Simulation summary

Task: estimate the binary-encounter-Bethe (BEB) theory on G0W0 levels//ωB97X-D3(BJ) result for gaseous Al(nBu)Cl2 (name: butyldichloroaluminium) (remark: not checked against measurements).
Answer: total cross section for ionization by electron impact at 100 eV 20.2 Å², total cross section for ionization by electron impact at 200 eV 15.6 Å², total cross section for ionization by electron impact at 500 eV 8.93 Å² and total cross section for ionization by electron impact at 1000 eV 5.36 Å²

Task: estimate the r2SCAN+rVV10 result for the band of the skeletal bend at Mo bonded to Cl and three O (one mode per cell) at the reacting site after the step O-H* + MoO2Cl2 → O-MoO2Cl* + HCl on Si0.5Ge0.5(100), with OH on each dimer's Si and H on its Ge, on alternate sides of the row (1.2 nm² cell) (remark: one random arrangement of the alloy; the product may have lower forms).
Answer: band composition (share of the assigned motion) 75 %